Computed values

According to HSE06, a film, in (100) orientation, of ScAu₈Ag₂ (~14 Å thick, indexed on the ordered crystal's axes, outermost Ag replaced by Zn) has a DOS within ~0.2 eV of E_F of 0.227 states/eV per atom.

At the HISS level, ScAu2Zn (space group Fm-3m) shows a DOS within ~0.2 eV of E_F of 0.371 states/eV per atom and an average v_F of 9.487 10⁵ m/s.

According to HSE06, CsCl-type CaPd has a DOS within ~0.2 eV of E_F of 0.308 states/eV per atom.

At the PBEsol level, the (110) surface plane of ordered Sr₁.₅Ca₀.₅Zn (space group P4/mmm, #123) (8.2 Å slab) (remark: doubtful) shows a DOS within ~0.2 eV of E_F of 1.041 states/eV per atom.

At the GAM level, the (100) surface plane of Hf₅C₄N (space group C2/m, #12) (14.1 Å slab) shows a DOS within ~0.2 eV of E_F of 0.344 states/eV per atom.

According to LDA, the (100) surface plane of In₄SbTe₃ (space group I4/mmm, #139) (9.2 Å slab) (remark: doubtful) has a DOS within ~0.2 eV of E_F of 0.412 states/eV per atom.

At the r2SCAN level, the (101) surface plane of Ta₄NiP (space group P4/mcc, #124) (7.6 Å slab) shows a DOS within ~0.2 eV of E_F of 0.834 states/eV per atom.

According to PBEsol, the (100) surface plane of Mn₂CoAl₂B₂ (space group Cmmm, #65) (4.3 Å slab) has a DOS within ~0.2 eV of E_F of 0.779 states/eV per atom, a spin polarization ratio near the Fermi energy of -23.88 % and a max. atomic spin moment m_s of 2.265 μ_B.